Computed values

At the r²SCAN level, the (001) surface plane of cubic InAs (#205) (film thickness 7.5 Å) (remark: doubtful: the cells may differ in a second way, such as a distortion that only some of them made, so their differences needn't come from the stated change) shows a specific surface energy of 0.29 J/m². As measured, InAs (F-43m) has a surface energy of 0.43 J/m² (single crystal, (110) face, indentation).
According to r²SCAN, neutral V_Ge in rhombohedral CsGeI3 (supercell of 45 atoms) has a mean outward NN displacement Δr around the defect of 0.224 Å and a displacement d_max of the most displaced host atom of 0.443 Å.
According to PBE0@PBE, the (010) surface plane of monoclinic Cd3HgZnTe5 (#8) (film thickness 6.8 Å) has a theoretical direct band gap of 2.793 eV.
According to SevenNet-0 (machine-learned potential), neutral V_Si (site 2 of 3) in orthorhombic Si3C (#44) (40-atom host supercell, Si-rich regime) (remark: doubtful: it relaxed to a cell whose proportions differ from the given one's by over 8%) has a formation energy E_f of 1.27 eV.
According to GGA-PBEsol, B_C in rhombohedral Ti2CN (#166) (on 1 of 7 sublattice sites) has a ΔE_sub of 0.97 eV.
At the PET-OMat-S (machine-learned potential) level, neutral Cu_Y in tetragonal Y2AuCuSb4 (#115) (32-atom cell, chemical potentials of the pure elements) shows a formation energy E_f of 3.57 eV.
According to GGA-PBE, hexagonal TaWCo6 (#187) has a DOS within ~0.4 eV of EF of 0.903 states/eV per atom.
At the GGA-PBEsol level, monoclinic InGa2Al2N5 (#8) shows a lattice parameter a of 16.75 Å, a b of 3.204 Å, a c-axis lattice parameter of 4.531 Å and a β (conventional cell) of 105.7 deg.